Calculated properties

Ba2GaAl (space group R3m) by r2SCAN+SOC → DOS near E$_{F}$ (about ±0.4 eV) 0.756 states/eV per atom
Au2SnS2Te (space group Cmc21) by hybrid DFT (HSE06) → calculated band gap 1.48 eV
HfSSe$_{3}$Ti, 2D sheet by DFT (r2SCAN) → IP 5.71 eV
Ga$_{4}$TaZn$_{2}$ (space group I4/mmm, #139), neutral native gallium interstitial, 28-atom supercell, referenced to the pure elements by hybrid DFT (HSE06) (remark: doubtful: it includes the strain energy of another functional's geometry) → E$_{f}$ 1.04 eV